Within hybrid DFT (HSE06), a (010)-oriented surface of BaN₆ in P2₁/m (6.5 Å film) is found to have a calculated minimum direct band gap of 4.932 eV.